Q: What does LAK give for WC-type NbN [P-6m2] (-4.5% biaxial strain in the (0001) plane)?
A: The density of electronic states g(E) within roughly 0.2 eV on either side of the Fermi level is 0.051 states/eV per atom, the elastic strain energy is 115.5 meV per atom and the avg. in-plane stress (+ = tension) is -39.36 GPa.

Task: estimate the PBEsol result for SrFe₂ZrO₆ [R32].
Answer: density of electronic states g(E) within roughly 0.2 eV on either side of the Fermi level 0.415 states/eV per atom, spin polarisation near the Fermi level -78.21 % and largest local magnetic moment (spin contribution) 2.426 μ_B

Task: estimate the WC result for CoAu2Cu [C2/m] (+6.75% shear strain between [100] and [010]).
Answer: density of electronic states g(E) within roughly 0.2 eV on either side of the Fermi level 1.000 states/eV per atom, average band velocity magnitude at EF 2.657 10⁵ m/s, spin polarisation near the Fermi level -71.73 % and largest local magnetic moment (spin contribution) 1.743 μ_B

Task: estimate the PBE result for Mn4N [P-43m].
Answer: density of electronic states g(E) within roughly 0.2 eV on either side of the Fermi level 1.225 states/eV per atom

Task: estimate the PBE result for FeNiB₂ [Amm2] (+2.4% uniaxial deformation along [010]).
Answer: density of electronic states g(E) within roughly 0.2 eV on either side of the Fermi level 0.366 states/eV per atom, average band velocity magnitude at EF 3.587 10⁵ m/s, spin polarisation near the Fermi level 15.25 % and largest local magnetic moment (spin contribution) 1.174 μ_B

Task: estimate the r2SCAN result for A15 Mo3Ge [Pm-3n].
Answer: density of electronic states g(E) within roughly 0.2 eV on either side of the Fermi level 0.497 states/eV per atom

Q: What does r2SCAN give for YCu2Er [Fm-3m]?
A: The density of electronic states g(E) within roughly 0.2 eV on either side of the Fermi level is 0.856 states/eV per atom, the average band velocity magnitude at EF is 3.444 10⁵ m/s, the spin polarisation near the Fermi level is -38.02 %, the isotropic shear modulus μ (Hill approximation) is 37.47 GPa, the VRH Young's modulus is 96.22 GPa and the elastic constant C11 is 121.5 GPa.

Q: What does LDA give for TaNiH [Amm2]?
A: The density of electronic states g(E) within roughly 0.2 eV on either side of the Fermi level is 0.665 states/eV per atom and the average band velocity magnitude at EF is 4.412 10⁵ m/s.

Task: estimate the PBE result for Ta2CoCu [Amm2].
Answer: density of electronic states g(E) within roughly 0.2 eV on either side of the Fermi level 0.966 states/eV per atom and average band velocity magnitude at EF 1.914 10⁵ m/s

Q: What does AM05+SOC give for B2 MgTl [Pm3̄m] (+1.5% biaxial (001) strain at constant perpendicular cell length)?
A: The density of electronic states g(E) within roughly 0.2 eV on either side of the Fermi level is 0.384 states/eV per atom and the average band velocity magnitude at EF is 11.95 10⁵ m/s.

Q: What does PBEsol give for PtPdSi₂ [Pmn2₁] (applied [001]–[100] shear of +2.25%)?
A: The density of electronic states g(E) within roughly 0.2 eV on either side of the Fermi level is 0.233 states/eV per atom, the elastic strain energy is 2.124 meV per atom and the τ_shear is 2.045 GPa.

Task: estimate the PW91 result for Fe₂Ni [I4/mmm].
Answer: density of electronic states g(E) within roughly 0.2 eV on either side of the Fermi level 0.796 states/eV per atom, average band velocity magnitude at EF 3.652 10⁵ m/s, spin polarisation near the Fermi level -57.94 % and largest local magnetic moment (spin contribution) 2.627 μ_B